At the PBE+D3(BJ) level, the Bi_Mo defect (site 2 of 2) in Mo2 Nb1 S8 W1 (P3m1) (substituted fraction x = 1/6) shows a substitution energy of 5.3 eV.
At the DFT-PBEsol level, Pd2TeSeS2 (P21) shows a mean distance from Se to its 3 nearest neighbours of 2.408 Å and a mean distance from Te to its 3 nearest neighbours of 2.528 Å.